Calculated properties

EtNH2 adsorbed on bare Ru(0001), coverage 0.99 per nm², intact
functional: r2SCAN+rVV10
shortest bond from adsorbate N to surface Ru: 2.19 Å
largest change in C-N bond length on adsorption: 0.016 Å